{"formula": "KYF4", "sg": "R-3m", "case": "(11-20) surface, 6.0 Å thick film", "xc": "DFT (PBE)", "γ_surf [J/m^2]": 0.32}